[DFT-r2SCAN] cubic Y2O3, Sn dopant on an Y site, on the Y site with 6 O neighbours at a mean 2.28 Å, net spin 0 μB at charge -1 and 1 μB at charge -2 (remark: one charge is never the lowest (negative U); such barriers missed their lab check, and real ones can be far lower): classical electron-capture energy barrier from the crossing of the configuration-coordinate curves, initial charge -1 = 0.32 eV
[DFT-r2SCAN] amorphous InGaZnO_x (In/Ga/Zn molar ratio 3/1/1), O atom (bonded to 3 In and 1 Zn; 2.70 Å from the defect) at an O vacancy (charge 0; the missing O was bonded to 3 In; nearest metals In at 1.7 Å, In at 1.9 Å, In at 2.0 Å, In at 3.6 Å and Zn at 3.7 Å) (remark: not checked against measurements; a learned potential made the glass; with the core hole its sign may differ): initial-state chemical shift of the O 1s binding energy from its mean in the defect-free film = 0.02 eV, O 1s BE shift (initial state only, same atom, defective minus pristine) = 0.11 eV
[ωB97M-V/SMD//B3LYP-D4] the aqueous cleavage of the Si-O bond of Si(OH)3-OB(OH)2 (a cluster model of borosilicate glass) by water (helped by NH3), 3 further explicit waters, etchant at 1 mol/L, associative path (remark: this method missed its lab check): electronic part (gas phase) of the Gibbs activation barrier at 25 °C = -4.8 kJ mol⁻¹, solvation contribution to the Gibbs free energy of activation (implicit solvent, 25 °C) = -23.0 kJ mol⁻¹, zero-point correction to the Gibbs free energy barrier at 25 °C = 20.2 kJ mol⁻¹, thermal enthalpy part of the Gibbs energy barrier at 25 °C = -6.2 kJ mol⁻¹, −TΔS contribution to ΔG‡ at 25 °C = 67.4 kJ mol⁻¹
[RPBE] interstitial O at the asymmetric 61.9° grain boundary (1 -5 5)/(-7 -1 1) (Σ17) in fluorite CoSi2, site ranked 41 of 77 from the most stable by a learned potential, 0.99 solute atoms per nm² (remark: not checked against measurements; may depend on the cell's size): solute segregation energy with respect to its preferred site in bulk CoSi2 (negative = favourable) = 0.24 eV
[harmonic transition-state theory on r2SCAN+rVV10//rev-vdW-DF2] formation of NiCl* and Cl* from NiCl2* on the Ni/Si-terminated NiSi(111) slab with CH3 preadsorbed at a surface density of 5.2 nm⁻², 1.16 nm² cell (remark: the same calculation in rev-vdW-DF2 missed its lab check on clean surfaces' barriers; the barrier may be too high, as the path starts above the reactants' lowest state; the layer rearranges into a higher form than its reference, and a lower one may exist): log10 kb (s⁻¹ per site, unit coverages) at 300 °C = 4.1, decadic logarithm of the reactive sticking coefficient at 300 °C in the absence of blocking by the layer = 0.0
[r2SCAN+rVV10] MgCp2 adsorbed on amorphous SiO2 with 4.1 OH per nm², coverage 0.69 per nm², intact (remark: partly dissociated, with a bond stretched by over 18%; one small patch, and a learned potential made the glass; the surface is metastable, as it has a lower form): q_ads (Bader, net) = 0.20 e, E_vac(after adsorption) − E_vac(before adsorption) = 0.22 eV
[DFT-HSE06] all-amorphous HfO2-on-InGaZn4O7 stack, added Al atom (bonded to 4 O at 1.74 to 1.82 Å; 2.3 Å into the amorphous InGaZn4O7 from the interface) at Al on Zn's site with added H (charge +2; 3.6 Å into the amorphous InGaZn4O7 from the interface) in a stack (remark: one small model of the interface): ground-state IAO charge of Al = 1.18 e
[DFT-HSE06] β-Ga2O3 (space group C2/m), C on O's site next to Fe on Ga's site, charge +3, spin 2, on the Ga site with 6 O at a mean 2.00 Å and the O site with 3 Ga at a mean 1.87 Å, about Cs symmetry, nucleus: O with 3 Ga at 1.93 to 2.03 Å and 1 Fe at 1.97 Å, 1.97 Å from the atom with the most spin, mean of 2 alike (remark: the sign means little, as η is near 1): ¹⁷O nuclear quadrupole coupling e²Qq/h = -1.67 MHz, η_EFG = 0.92
[DD-PBE0 on HSE06 geometries] monoclinic HfO2 (space group P2_1/c), Sr dopant on a Hf site adjacent to a H interstitial, charge 0, spin 1/2, about C1 symmetry, nucleus: H with 1 O at 0.97 Å, 1 Hf at 2.36 Å and 1 Sr at 2.75 Å, part of the defect, 3.88 Å from the atom with the most spin (remark: this charge is never the stable one): isotropic component of the ¹H hyperfine tensor = 0.00 MHz, electron–nuclear dipolar coupling A_dip of ¹H (A∥ = A_iso + 2A_dip) = 0.98 MHz, site spin magnetisation (Voronoi-cell integration) = 0.000 electrons
[LAK ΔSCF on r2SCAN geometries] amorphous In-Zn oxide (In:Zn = 1:3), O atom (neighbours Zn at 1.99 Å (which has 3 O), Zn at 2.06 Å (4 O), In at 2.12 Å (5 O), In at 2.19 Å (6 O); 2.0 Å from the defect) at an O vacancy (charge 0; the missing O was bonded to 3 In and 1 Zn; nearest metals In at 1.8 Å, In at 2.0 Å, Zn at 2.5 Å, In at 2.7 Å and In at 3.5 Å) (remark: not checked against measurements; a learned potential made the glass; it may ionize in a larger cell): EB(O 1s) − ⟨EB(O 1s, defect-free film)⟩ = 0.13 eV
[LAK on r2SCAN geometries] amorphous InGaZnO_x (In/Ga/Zn molar ratio 2/1/2), O atom (bonded to 2 In and 1 Ga; 2.91 Å from the defect) at interstitial H (charge -1; as a hydroxyl; nearest metals In at 2.6 Å, In at 2.7 Å, Ga at 2.7 Å, In at 2.8 Å and In at 3.0 Å) (remark: such values missed their lab check; a learned potential made the glass; it may ionize in a larger cell; metals trap two of the electrons, and in HSE06 such forms are almost never as stable as charge +1; includes a lasting rearrangement of the glass): oxygen-17 quadrupolar coupling C_Q = 4.35 MHz
[DFT-PBEsol] polar Pca2₁ phase of HfO2 with 6.25 cat.% Ca and 12.5 cat.% Nb, stress-free, one quasi-random Hf26Nb4Ca2O64 cell, uniform polarization reversal with the polar and spacer layers swapping roles (remark: the same calculation in r2SCAN+rVV10 missed its lab check; another path to the same state is lower; real films switch at far lower fields): intrinsic coercive field from max. dE/dP along the path, forward switching = 11.1 MV/cm, intrinsic coercive field from the maximum slope of the switching path, backward = 10.8 MV/cm
[PBEsol on HSE06 geometries] HfZrO4 (space group Pc), Ga dopant on a Hf site adjacent to a W dopant on a Hf site, polar orthorhombic phase, Hf and Zr in alternate (001) planes, charge 0, spin 1/2, about C1 symmetry, nucleus: Zr with 7 O at 2.02 to 2.32 Å, 3.46 Å from the atom with the most spin (remark: not checked against measurements; the sign means little, as η is near 1): ⁹¹Zr quadrupole coupling constant CQ = 25.1 MHz
[DD-r2SCAN] 2H-AlN, Be dopant on an Al site adjacent to a Ti dopant on an Al site, in its lowest form at each charge (remark: not checked against measurements): relaxation volume of the defect with charge -1, electron chemical potential at the VBM = 0.8 Å^3, relaxation volume in charge state -1 with the Fermi level at the conduction band minimum = -6.3 Å^3, ∂E^f/∂ε_biax, (001) plane, tensile ε > 0, q = -1, EF = VBM = -195 meV/%, strain derivative of the defect formation energy for uniaxial stress along [100] (tensile strain positive), charge state -1, EF at the VBM, minimum over defect orientations = -75 meV/%, max ∂E_form/∂ε for [100] uniaxial stress, tension positive, maximum taken over orientations, charge state q = -1, εF = VBM = -57 meV/%
[DFT-PBEsol] Co (space group P6_3/mmc), in hydrostatic tension: lowest phonon frequency at 4% mean linear strain (small-supercell wavevectors, translational modes excluded, negative if imaginary) = 2.84 THz, lowest phonon frequency at 6% mean linear strain (small-supercell wavevectors, translational modes excluded, negative if imaginary) = 1.29 THz
[HSE06//r2SCAN+rVV10] HBr-covered InP(110) (8.2 HBr/nm², initially bare), removal of one surface atom as PBr3(g), 1.47 nm² cell (remark: not checked against measurements; a rebuilt layer, which a real surface needn't reach; an upper bound): ΔE_rem (minimum over sites found, any ligands supplied by the surface) = 4.59 eV
[DFT-HSE06] alpha-GaN, F dopant on a N site adjacent to a Sc dopant on a Ga site, net spin 0 μB at charge +2 and 1 μB at charge +1 (remark: one charge is never the lowest (negative U)): ΔQ (+2/+1) = 3.92 amu^½ Å, largest shift in atomic position between the relaxed +2 and +1 charge states = 0.71 angstrom
[rev-vdW-DF2//r2SCAN+rVV10] tungsten (110) surface with half a monolayer of oxygen adsorbed in three-fold hollows in a (2×1) pattern, reaction AlMe3 → AlMe2* + Me* (dissociative adsorption), 1.13 nm² cell (remark: not checked against measurements): reaction energy with the separated reactants as the zero of energy, to the product = -2.09 eV, reaction energy relative to the separated reactants, product at the best site found = -2.13 eV
[DFT-HSE06] hexagonal BN, C dopant on a N site adjacent to a missing N atom, at the measured lattice, charge +1, spin 1/2, about Cs symmetry, nucleus: B with 2 N at 1.43 to 1.44 Å and 1 C at 1.54 Å, 1.54 Å from the atom with the most spin (remark: in a test radical the isotropic part was over 25% off the all-electron value): smallest-magnitude ¹¹B A-tensor principal component = -16.2 MHz, ¹¹B principal hyperfine component A2 (intermediate in magnitude) = -16.9 MHz, largest-magnitude principal value of A(¹¹B) = -21.7 MHz, core-polarization contribution to the ¹¹B isotropic hyperfine coupling constant = -0.18 MHz
[HISS] baddeleyite (ZrO2), As dopant on a Zr site, net spin 1 μB at charge 0 and 0 μB at charge -1 (remark: one charge is never the lowest (negative U); this method missed its lab check): (0/-) thermodynamic transition level above the valence band edge = 2.29 eV, (0/-) thermodynamic transition level below the conduction band edge = 3.85 eV
[HSE06 (partly with r2SCAN force constants) + T-matrix and Boltzmann transport] ZnInGaO4 (space group R3m), As dopant on an O site, ordered model, (1 Ga + 3 Zn)-coordinated O site, charge -1, no free-carrier scattering, 1e20 defects/cm³ (remark: the same calculation in r2SCAN missed its lab check on dopants that give free carriers; the defect's scattering is probably a little low; the change in the bonds probably reaches beyond the atoms calculated; the real, disordered material conducts heat much less well): phonon thermal conductivity normal to the c-axis at 300 K = 18.9 W/mK, κph(300 K) along c = 14.0 W/mK
[RPBE + transition-state theory with r2SCAN vibrations] Pd-site vacancy at the Si-terminated surface of the MnP-type PdSi(011) slab, ideal cut, lowest-energy termination (remark: the same calculation in r2SCAN missed its lab check on pure metals' adatoms; its lowest form is Si vacancy plus Si on Pd's site; a lower path may exist; this ideal face wouldn't be stable in equilibrium): log10 of the defect diffusivity perpendicular to [100] in cm²/s at 300 °C = -10.4, lg(δD) for surface mass transport, δD in cm³/s, T = 100 °C, across [100], stoichiometric crystal = -25.7, lg(δD) for surface mass transport, δD in cm³/s, T = 300 °C, across [100], stoichiometric crystal = -20.2, lg(δD) for surface mass transport, δD in cm³/s, T = 400 °C, across [100], stoichiometric crystal = -18.6
[DFT-r2SCAN] amorphous InGaZnO_x (In/Ga/Zn molar ratio 1/3/6), O atom (neighbours Zn at 1.92 Å (which has 3 O), Zn at 1.96 Å (4 O), Zn at 2.03 Å (3 O), In at 2.35 Å (5 O); 2.66 Å from the defect) at an O vacancy (charge 0; the missing O was bonded to 1 Ga and 3 Zn; nearest metals Zn at 1.4 Å, Ga at 1.6 Å, Zn at 2.4 Å, Zn at 2.6 Å and Zn at 3.3 Å) (remark: such values missed their lab check; a learned potential made the glass; includes a lasting rearrangement of the glass): oxygen-17 quadrupolar coupling C_Q = -4.10 MHz, quadrupolar asymmetry = 0.12
[r2SCAN with half a core hole] amorphous indium-zinc oxide (5:1 In:Zn), O atom (neighbours In at 2.17 Å (which has 6 O), In at 2.19 Å (5 O), In at 2.25 Å (5 O), In at 2.41 Å (6 O); 1.79 Å from the defect) at an O vacancy (charge +2; the missing O was bonded to 4 In; nearest metals In at 2.1 Å, In at 2.2 Å, In at 2.3 Å, In at 2.3 Å and In at 3.4 Å) (remark: such values missed their lab check; a learned potential made the glass; includes a lasting rearrangement of the glass): chemical shift of the O K absorption edge onset vs. the same atom with the defect absent = 0.22 eV, change in oxygen K-edge X-ray absorption centroid energy from that of the same atom without the defect = -0.61 eV
[ωB97M-V/SMD//B3LYP-D4] the fifth transition state in the aqueous cleavage of the Ge-N bond of GeF3-NH2 (a cluster model of the oxidised surface of a nitride of Ge) by F⁻, 3 further explicit waters, etchant at 1 mol/L, associative path; at this point: Ge-N breaks: Wiberg index of the scissile Ge–N bond to the leaving group = 0.07, IAO partial charge of the central Ge = 1.88 e, IAO-derived partial atomic charge on the N being displaced = -0.85 e
[DFT-HSE06] rhombohedral GeTe, O dopant on a Te site (remark: spin-orbit coupling matters here, and is left out; a charge may not be stable; this method missed its lab check): (3-/4-) thermodynamic transition level above the valence band edge = 0.65 eV, (3-/4-) thermodynamic transition level below the conduction band edge = 0.07 eV
[rev-vdW-DF2] N2H4 on ruthenium(10-15) with a chd precoverage of 1.2 per nm², 1.69 nm² cell, chd: 1,3-cyclohexadiene: smallest bond length between N of the adsorbate and Ru of the surface = 2.21 angstrom, adsorbate N–H bond length = 1.03 angstrom, intramolecular N–N bond length of the adsorbed species = 1.47 angstrom
[collision-limit rate theory on CCSD(T)//ωB97X-D3(BJ)] gas-phase reaction MoH(O)2Cl + H2 → MoH2(O)2 + HCl (remark: the same calculation in ωB97M-V missed its lab check on rates; no saddle was found, and the real rate may be far lower): log10 k∞ at 100 °C (upper limit, k∞ in cm³ molecule⁻¹ s⁻¹) = -28.4, log10 k∞ at 200 °C (upper limit, k∞ in cm³ molecule⁻¹ s⁻¹) = -24.2, log10 k∞ at 300 °C (upper limit, k∞ in cm³ molecule⁻¹ s⁻¹) = -21.5, log10 k∞ at 400 °C (upper limit, k∞ in cm³ molecule⁻¹ s⁻¹) = -19.5
[DFT-PBEsol] diffusion of the pair of substitutional Cl and a vacancy on Ir sites in bulk CsCl-type IrAl (remark: not checked against measurements): activation barrier for migration = 4.72 eV
[ωB97M-V/SMD//B3LYP-D4] Si–O bond scission in aqueous SiF3-OSi(OH)F2, a molecular model of SiO2, by H2O with the aid of H3PO4, 3 further explicit waters, etchant at 1 mol/L, associative path (remark: this method missed its lab check; no saddle was found, so a constrained structure stands in for it): electronic energy of transition state 1 (silicon–oxygen bond formation) referenced to the infinitely separated reactants = -37.3 kJ mol⁻¹
[r2SCAN+rVV10] wurtzite ZnO doped with 8.33% Ca on the cation sites, (0001) film at +1% biaxial strain, one quasi-random Zn44Ca4O48 cell, lowest unconstrained path found for polarization reversal in 48 formula units: cell volume per cation at the saddle point = 24.55 Å^3, c/a at the transition state = 1.572, theoretical Eg (at the transition state) = 1.46 eV
[DFT-r2SCAN] amorphous indium-zinc oxide (1:2 In:Zn), Zn atom (bonded to 5 O; to 4 O without the defect; 3.45 Å from the defect) at an O vacancy holding one H (charge -1; as H on metal; the missing O was bonded to 2 In and 2 Zn; nearest metals In at 1.9 Å, Zn at 2.1 Å, Zn at 2.1 Å, In at 2.2 Å and Zn at 3.5 Å) (remark: not checked against measurements; a learned potential made the glass; it may ionize in a larger cell; metals trap two of the electrons, and in HSE06 such forms are almost never as stable as charge +1; without the cell's charged background, about 0.2 eV higher per unit of positive charge; with the core hole its sign may differ): initial-state chemical shift of the Zn 1s binding energy from its mean in the defect-free film = 0.10 eV, Zn 1s BE shift (initial state only, same atom, defective minus pristine) = -0.03 eV